{"formula": "InGa3NAs3", "sg": "#6", "case": "Vac_In× center, vs. pure elements, 32 atoms/cell", "xc": "DFT-HSE06", "remark": "doubtful: it includes the strain energy of another functional's geometry", "formation enthalpy [eV]": 2.85}
{"formula": "Cs2BaCd2Te4", "sg": "P-1", "case": "Se substituting for Te (3-fold site), 1 in 12", "xc": "DFT-PBEsol", "substitution energy E_sub [eV]": -0.27}
{"formula": "InSbSeTe2", "case": "2D sheet", "xc": "HSEsol", "remark": "doubtful", "electron affinity χ [eV]": 4.93}
{"formula": "RbKNaSb", "sg": "F-43m", "xc": "DFT-PBEsol", "average volume per atom [Å³/atom]": 33.6}
{"formula": "MgHfCuZn", "sg": "#216", "xc": "HISS", "theoretical bandgap energy [eV]": 0.00}
{"formula": "Y6As5S", "sg": "#12", "case": "S_i× center, periodic cell with 36 atoms", "xc": "LDA (VWN)", "near-Fermi-level density of states (DOS, window half-width ≈ 0.4 eV) [states/eV per atom]": 0.166}
{"formula": "YNbO4", "sg": "#13", "xc": "DFT-PBEsol", "heat of formation [eV per atom]": -3.25}
{"formula": "Ta5NbW6", "sg": "#71", "case": "(001) facet, 20.4 Å thick", "xc": "DFT-r2SCAN", "surface energy per unit area [J m-2]": 3.11}
{"formula": "Nb3Ni2", "sg": "#139", "case": "(110) facet, 6.8 Å thick", "xc": "DFT-PBEsol", "near-Fermi-level density of states (DOS, window half-width ≈ 0.2 eV) [states/eV per atom]": 1.217}
{"formula": "AuCu", "sg": "#221", "case": "(110) facet, 8.6 Å thick", "xc": "DFT-PBEsol", "surface energy per unit area [J m-2]": 1.28}
{"formula": "NbSiSb", "sg": "#129", "case": "(100) facet, 9.1 Å thick", "xc": "DFT-r2SCAN", "⟨dNN⟩ [angstrom]": 2.658, "film thickness t from the outermost nuclear positions [angstrom]": 7.443, "shortest interatomic distance d_min [angstrom]": 2.475}
{"formula": "Cu2HfS2Se", "sg": "#12", "case": "(100) facet, 9.2 Å thick", "xc": "vdW-DF3-opt2", "remark": "doubtful: it includes the strain energy of another functional's geometry", "surface energy per unit area [J m-2]": 0.43}
{"formula": "Pb3Sn2S2Se3", "sg": "R3m", "xc": "DFT-HSE06", "theoretical largest spacing between adjacent energy levels near the Fermi level [eV]": 0.445, "theoretical E_LUMO − E_HOMO [eV]": 0.445}
{"formula": "CaTaGe", "sg": "#129", "case": "(101) facet, 7.2 Å thick", "xc": "DFT-r2SCAN", "⟨dNN⟩ [angstrom]": 2.761, "film thickness t from the outermost nuclear positions [angstrom]": 6.096, "shortest interatomic distance d_min [angstrom]": 2.599}
{"formula": "SnWS3Se", "sg": "#12", "xc": "r²SCAN+D3(BJ)", "average bond length from W to its 6 closest atoms [angstrom]": 2.456}
{"formula": "MgCd7Se3Te5", "sg": "#8", "case": "Vac_Cd× center (site 2 of 5), periodic cell with 32 atoms", "xc": "DFT-r2SCAN", "mean outward relaxation of the nearest neighbours around the defect [angstrom]": -0.177, "maximum host-atom displacement [angstrom]": 0.343}
{"formula": "Li2ThTl2S4", "sg": "#12", "case": "Tl_i× center, vs. pure elements, 36 atoms/cell", "xc": "DFT-r2SCAN", "formation enthalpy [eV]": 1.62}
{"formula": "CrRh3", "sg": "#221", "xc": "OFR2", "average volume per atom [Å³/atom]": 13.2}
{"formula": "YSc2Cu", "sg": "#63", "case": "(110) facet, 8.5 Å thick", "xc": "DFT-PBEsol", "surface energy per unit area [J m-2]": 1.44}
{"formula": "Zr3Mn2Zn", "sg": "#123", "case": "(110) facet, 6.8 Å thick", "xc": "DFT-PBEsol", "surface energy per unit area [J m-2]": 1.96}
{"formula": "YZrGe", "sg": "#139", "xc": "HSE12s", "near-Fermi-level density of states (DOS, window half-width ≈ 0.2 eV) [states/eV per atom]": 0.963}
{"formula": "In2GaPSb2", "sg": "P3m1", "xc": "MACE-MPA-0 (machine-learned potential)", "average volume per atom [Å³/atom]": 30.7}
{"formula": "MgSn2", "sg": "#155", "case": "Mn_Mg center, 1-in-8 replacement", "xc": "BEEF-vdW", "remark": "doubtful", "near-Fermi-level density of states (DOS, window half-width ≈ 0.4 eV) [states/eV per atom]": 0.477}
{"formula": "La3Pd4", "sg": "#148", "case": "Ba_La center, 1-in-12 replacement", "xc": "DFT-PBEsol", "near-Fermi-level density of states (DOS, window half-width ≈ 0.4 eV) [states/eV per atom]": 0.561}
{"formula": "Zr4NbC2N3", "sg": "R3m", "xc": "HISS", "near-Fermi-level density of states (DOS, window half-width ≈ 0.4 eV) [states/eV per atom]": 0.189}
{"formula": "Pt3Cu", "sg": "R-3m", "case": "(11-20) surface, 6.8 Å film", "xc": "DFT-HSE06", "remark": "doubtful: it includes the strain energy of another functional's geometry", "surface energy per unit area [J m-2]": 1.93}
{"formula": "Mg4AuSn", "sg": "#166", "case": "Mn_Mg center (10-fold site), 1-in-16 replacement", "xc": "r²SCAN+rVV10", "near-Fermi-level density of states (DOS, window half-width ≈ 0.4 eV) [states/eV per atom]": 0.371, "near-EF spin polarization [%]": -6.44, "maximum local spin moment [Bohr magnetons]": 4.398}
{"formula": "Pt3Ni2CuAl6", "sg": "#65", "xc": "optB86b-vdW", "near-Fermi-level density of states (DOS, window half-width ≈ 0.4 eV) [states/eV per atom]": 0.352}
{"formula": "Hf2TaS5Te", "sg": "#156", "case": "Ti_Hf center (6-fold site), 1-in-8 replacement", "xc": "DFT-r2SCAN", "remark": "doubtful", "near-Fermi-level density of states (DOS, window half-width ≈ 0.4 eV) [states/eV per atom]": 0.362}
{"formula": "SrCa2Te3", "sg": "#71", "case": "(001) facet, 20.4 Å thick", "xc": "DFT (LDA)", "theoretical minimum direct energy gap [eV]": 1.051}
{"formula": "perovskite Ti3AlC", "case": "Mg_Al center, 1-in-8 replacement", "xc": "DFT-r2SCAN", "substitution energy E_sub [eV]": 1.18}
{"formula": "FeIn2Se4", "sg": "#82", "case": "Cu_Fe center, 1-in-5 replacement", "xc": "DFT-HSE06", "net spin magnetization integrated over the cell [Bohr magnetons]": 17, "maximum local spin moment [Bohr magnetons]": 3.608}